First-principles data

When CuPt (P4/mmm) is calculated with RPBE (remark: doubtful: the cell and its end members may not have kept one structure), the mixing energy relative to Cu and Pt in the Fm-3m structure is -123.1 meV per atom.